DFT results

When O₄PbPd₂ (space group #88) is calculated with PBEsol, the E_f is -0.76 eV per atom.

When B₄Ga₃O₁₂Pr (space group #155) is calculated with r2SCAN, the E_f is -2.58 eV per atom.

We ran r2SCAN on CaO₄Tm₂ (space group #62) and found that its E_f is -3.75 eV per atom.

We ran r2SCAN on La2Cu4Zn5 (space group Fmmm) and found that its E_f is -0.28 eV per atom.

When CuMoO4-III (space group P-1) is calculated with r2SCAN+U, the E_f is -1.56 eV per atom. In the lab, it shows a formation enthalpy of -225 kcal/mol (298 K).

When MnRu₃ (space group #194) is calculated with r2SCAN, the E_f is -0.03 eV per atom.

We ran r2SCAN+U on Zn3ScMo2O8 (space group P-1) and found that its E_f is -2.18 eV per atom.

We ran r2SCAN on Fe3Ni (space group P63/mmc) and found that its E_f is 0.05 eV per atom.

We ran r2SCAN on Mn₂O₆Y (space group #162) and found that its E_f is -2.41 eV per atom.

We ran r2SCAN on KPb₄Se₅ (space group #87) and found that its E_f is -0.72 eV per atom.

We ran r2SCAN+rVV10 on NaAsS2 (space group P21/c) and found that its E_f is -0.72 eV per atom.

When Rh₅Sn (space group #65) is calculated with r2SCAN, the E_f is -0.15 eV per atom.

When ordered Cs₀.₅Na₀.₅AgTe (space group #12) is calculated with r2SCAN+rVV10, the E_f is -0.69 eV per atom.

When CdCsNdTe₃ (space group #63) is calculated with r2SCAN+rVV10, the E_f is -1.32 eV per atom.

When In₂Mg₂Te₅ (space group #5) is calculated with r2SCAN+rVV10, the E_f is -0.68 eV per atom.

When Mn3Pt7 (space group C2/m) is calculated with r2SCAN, the E_f is -0.55 eV per atom.

When Hf₂Si₂W (space group #127) is calculated with r2SCAN, the E_f is -0.74 eV per atom.

When Li2SrPbO4 (space group I-42m) is calculated with rev-vdW-DF2, the E_f is -1.92 eV per atom.

We ran r2SCAN on TiMn (space group Pm-3m) and found that its E_f is -0.12 eV per atom.

We ran r2SCAN+U on GaI₈Nb (space group #12) and found that its E_f is -0.56 eV per atom.

When Ti5In2Sn (space group I4/mmm) is calculated with r2SCAN, the E_f is -0.29 eV per atom.

We ran r2SCAN+rVV10 on anti-Th3P4-type Sb₃Y₄ and found that its E_f is -1.21 eV per atom.

When PtSrZn (space group #62) is calculated with r2SCAN, the E_f is -0.78 eV per atom.

We ran HSE06 on Cd₂Cs₂S₃ (space group #12) and found that its E_f is -0.99 eV per atom.

When Ba2HgO3 (space group R-3m) is calculated with HSE06, the E_f is -1.95 eV per atom.

When AgGaTeSe (space group I212121) is calculated with r2SCAN+rVV10, the E_f is -0.40 eV per atom.

When Hf4IrTl (space group P4/mmm) is calculated with vdW-DF-cx, the E_f is -0.35 eV per atom.

When As₄Cd₃GeK₂ (space group #164) is calculated with r2SCAN, the E_f is -0.39 eV per atom.

We ran r2SCAN+rVV10 on AsSc₄Te₃ (space group #194) and found that its E_f is -1.46 eV per atom.

When Ca₄Ir₂O₉ (space group #12) is calculated with r2SCAN, the E_f is -2.05 eV per atom.

When As₂TeY₃ (space group #71) is calculated with r2SCAN+rVV10, the E_f is -1.78 eV per atom.

When BaHfN₂ (space group #129) is calculated with r2SCAN, the E_f is -1.57 eV per atom.